Calculations on monoclinic Au2HgS2 in C2/m, monoclinic with HSE06 yield a calculated bandgap of 2.07 eV.
With HSE06, we obtain for tetragonal VAgLi2Se4 in I-4, tetragonal a calculated bandgap of 1.37 eV.